Simulation summary

Formula & Case & Functional & Remark & +1/0 CTL relative to the In$_{0.5}$Ga$_{0.5}$As VBM [eV] \\
\hline
an As dangling bond (backed by two Ga and one In) with S in place of the As near the interface of Al2O3 on In0.5Ga0.5As(110) & 0.6 Å into the In0.5Ga0.5As from interface 1, the upper (110) face of In0.5Ga0.5As against Al2O3 & TASK & one site in one model; one charge is only metastable; the carrier is trapped on other atoms nearby; the same calculation in HSE06 missed its lab check & -0.32 \\